Calculated properties

Formula, Symmetry, Case, Theory, Remark, Result
BaGe2Mg2(100) surface, No. 139, 9.2 Å thick film, r2SCAN+SOC, doubtful: it includes the strain energy of another functional's geometry, surface formation energy 0.89 J/m^2
Cr4Ga, No. 87, "vanadium substitutional on Cr, 12.5% V-doped", r2SCAN+rVV10, "doubtful: the average over energy may be far from the value at the Fermi level itself, and can even change the other way", N(E) within ~0.4 eV of EF 0.677 states/eV per atom
AsGa3InN3, No. 8, "C substitutional on N (next to 3 Ga and 1 In), 1/12 substitution", r2SCAN, -, substitution energy 1.79 eV
BaHgKSb, No. 216, "neutral Ba vacancy, 32 atoms/cell", HSE06, -, computed largest gap near EF 0.364 eV
Mo4Se10Ta, No. 1, "Sb substitutional on Mo (site 3 of 4), 1/8 substitution", rVV10, -, N(E) within ~0.4 eV of EF 0.301 states/eV per atom
MoSiV, -, "(10-10) slab, ~12 Å thick, indexed on the ordered crystal's axes", r2SCAN, -, work function φ 4.62 eV
AsGaInN, No. 26, -, r2SCAN, -, lattice parameter a 3.815 angstrom; b lattice parameter 6.543 angstrom; cell length c 5.985 angstrom
NaAg2TlSe2, P-3m1, "(11-20) surface, 4.5 Å film", PBEsol, -, surface formation energy 0.37 J/m^2